First-principles data

Y2BaSeS2 [C2/m] by SevenNet-l3i5 (machine-learned potential) => bulk elastic modulus 65 GPa
Rh2La [P6_3/mmc] by r2SCAN meta-GGA => lattice constant a 5.402 Å, cell parameter along the c axis 8.910 Å, crystallographic density Dx 10.17 g/cm³, mean nearest-neighbour distance 2.848 Å, minimum interatomic distance 2.696 Å